| Formula | Space group | Case | Theory | Remark | Result |
|---|---|---|---|---|---|
| SnPtSe4 | P-3m1 | - | rev-vdW-DF2 | - | density of electronic states g(E) within roughly 0.4 eV on either side of the Fermi level 0.215 states/eV per atom |
| Fe2Co4SiGe3 | Pmm2 | - | r²SCAN | - | density of electronic states g(E) within roughly 0.4 eV on either side of the Fermi level 0.628 states/eV per atom; spin polarisation in the vicinity of the Fermi level -26.08 %; highest spin moment of any atom 2.631 Bohr magnetons |
| Sc2Co3Al | R-3m | Cd incorporated on the Al sublattice, substitution level 1/4 | AM05+SOC | - | density of electronic states g(E) within roughly 0.4 eV on either side of the Fermi level 1.223 states/eV per atom |
| CaZnPtGe2 | I-4m2 | Ti incorporated on the Ca sublattice, substitution level 1/5 | r²SCAN | - | density of electronic states g(E) within roughly 0.4 eV on either side of the Fermi level 0.291 states/eV per atom |
| La4CuZn | P4/mmm | - | r²SCAN-L | - | density of electronic states g(E) within roughly 0.4 eV on either side of the Fermi level 1.300 states/eV per atom |
| CrB-type scandium monosilicide | - | Ir incorporated on the Si sublattice, substitution level 1/14 | HISS | - | density of electronic states g(E) within roughly 0.4 eV on either side of the Fermi level 0.418 states/eV per atom |
| Ti4Co7Ge6 | Im-3m | Ni incorporated on the Ti sublattice, 25% Ni-doped | r²SCAN | - | density of electronic states g(E) within roughly 0.4 eV on either side of the Fermi level 0.548 states/eV per atom |
| NbMo3SSe7 | P3m1 | - | r²SCAN+rVV10 | - | density of electronic states g(E) within roughly 0.4 eV on either side of the Fermi level 0.208 states/eV per atom |
| Y5HfN6 | C2/m | - | AM05 | - | density of electronic states g(E) within roughly 0.4 eV on either side of the Fermi level 0.127 states/eV per atom |
| Hf2Zr6ON | Fm-3m | - | LDA | - | density of electronic states g(E) within roughly 0.4 eV on either side of the Fermi level 0.845 states/eV per atom |
| Cu2GeS3 | Imm2 | N substituting for S (next to 3 Cu and 1 Ge), 1 in 15 | HSE | - | density of electronic states g(E) within roughly 0.4 eV on either side of the Fermi level 0.101 states/eV per atom |
| LaRhGa | P4/nmm | neutral H in an interstitial position, supercell of 24 atoms | r²SCAN+D3(BJ)-ATM | - | density of electronic states g(E) within roughly 0.4 eV on either side of the Fermi level 0.625 states/eV per atom |
| Mn2PtNi5 | Pbam | neutral Mn monovacancy, supercell of 32 atoms | GGA-PBEsol | - | density of electronic states g(E) within roughly 0.4 eV on either side of the Fermi level 1.246 states/eV per atom; spin polarisation in the vicinity of the Fermi level 9.49 %; total spin moment per cell 33.03 Bohr magnetons; highest spin moment of any atom 3.130 Bohr magnetons |
| Nb3Au2 | I4/mmm | La substituting for Nb (next to 5 Au and 9 Nb), 1 in 15 | r²SCAN | - | density of electronic states g(E) within roughly 0.4 eV on either side of the Fermi level 0.663 states/eV per atom |
| HfPTe | C2/m | neutral Hf monovacancy, supercell of 30 atoms | GGA-PBEsol | - | density of electronic states g(E) within roughly 0.4 eV on either side of the Fermi level 0.324 states/eV per atom |
| Co7Cu3 | P3m1 | - | vdW-DF-cx | - | density of electronic states g(E) within roughly 0.4 eV on either side of the Fermi level 0.871 states/eV per atom; spin polarisation in the vicinity of the Fermi level -46.66 %; highest spin moment of any atom 1.556 Bohr magnetons |
| ordered LaPd2In0.5Al1.5 | C222 | neutral Al on the La site, supercell of 30 atoms | HSE | - | density of electronic states g(E) within roughly 0.4 eV on either side of the Fermi level 0.486 states/eV per atom |
| ScFe4Si2 | P42/mnm | neutral Si monovacancy, supercell of 28 atoms | r²SCAN | - | density of electronic states g(E) within roughly 0.4 eV on either side of the Fermi level 0.751 states/eV per atom; spin polarisation in the vicinity of the Fermi level -20.86 %; total spin moment per cell 29.29 Bohr magnetons; highest spin moment of any atom 2.382 Bohr magnetons |
| NbW3S5Te3 | P3m1 | neutral W-on-Te antisite (site 1 of 3), 36-atom cell | HSE03 | - | density of electronic states g(E) within roughly 0.4 eV on either side of the Fermi level 0.341 states/eV per atom |
| ordered Ir2Mg0.5Zn0.5Al | I4/mmm | - | WC | - | density of electronic states g(E) within roughly 0.4 eV on either side of the Fermi level 0.382 states/eV per atom |
| PtCoO2 | R-3m | P substituting for O, 1 in 14 | HSE | - | density of electronic states g(E) within roughly 0.4 eV on either side of the Fermi level 0.106 states/eV per atom |
| ordered Ba0.5Sr0.25Ca0.25 | P4mm | Cs incorporated on the Ba sublattice (next to 8 Ba, 4 Ca and 2 Sr), substitution level 1/16 | BEEF-vdW | - | density of electronic states g(E) within roughly 0.4 eV on either side of the Fermi level 1.436 states/eV per atom |
| β-Ti3Au | Pm-3n | W substituting for Au, 25% W | HSE | - | density of electronic states g(E) within roughly 0.4 eV on either side of the Fermi level 0.898 states/eV per atom |
| Au2AgTe4 | C2/c | neutral N interstitial, 28-atom cell | HSE | - | density of electronic states g(E) within roughly 0.4 eV on either side of the Fermi level 0.307 states/eV per atom |
| CaY3Pt8 | P3m1 | - | vdW-DF-cx | - | density of electronic states g(E) within roughly 0.4 eV on either side of the Fermi level 0.616 states/eV per atom |
| MgLaNi2Si2 | P-3m1 | neutral La vacancy, 24-atom cell | HISS | - | density of electronic states g(E) within roughly 0.4 eV on either side of the Fermi level 0.404 states/eV per atom |
| MnIrSi2 | C2/m | - | HSE | - | density of electronic states g(E) within roughly 0.4 eV on either side of the Fermi level 0.109 states/eV per atom; G_Hill 85.96 GPa; Young's modulus (Voigt–Reuss–Hill average) 233.6 GPa; Poisson's ratio νH in the Hill approximation 0.359; polycrystalline longitudinal elastic wave velocity vl 6.029 km s⁻¹; S-wave velocity of the polycrystalline material 2.828 km s⁻¹ |
| Mg3La3Ir2Au | P31m | - | HISS | - | density of electronic states g(E) within roughly 0.4 eV on either side of the Fermi level 0.542 states/eV per atom |
| TaV3Cr2Co2 | I4mm | - | r²SCAN | doubtful: the average over energy may be far from the value at the Fermi level itself, and can even change the other way | density of electronic states g(E) within roughly 0.4 eV on either side of the Fermi level 0.725 states/eV per atom |
| L21 ZrAu2In | - | neutral H in an interstitial position, supercell of 32 atoms | GGA-PBEsol | - | density of electronic states g(E) within roughly 0.4 eV on either side of the Fermi level 0.391 states/eV per atom |
| BaFeO3 | Pm-3m | Y incorporated on the Ba sublattice, substitution level 1/7 | HSE | - | density of electronic states g(E) within roughly 0.4 eV on either side of the Fermi level 0.084 states/eV per atom; spin polarisation in the vicinity of the Fermi level 99.95 %; total spin moment per cell 29 Bohr magnetons; highest spin moment of any atom 3.719 Bohr magnetons |
| Cu2Cr3TaS8 | P2/m | - | HSE | not the ground state | density of electronic states g(E) within roughly 0.4 eV on either side of the Fermi level 0.006 states/eV per atom; highest spin moment of any atom 2.950 Bohr magnetons |